Computed values

Ni2Rh9Cu [P4/mmm, tetragonal] by r2SCAN -> magnetization M 0.59 μB per atom
RbScBr3 [P63/mmc] by r2SCAN+rVV10 -> magnetization M 0.00 μB per atom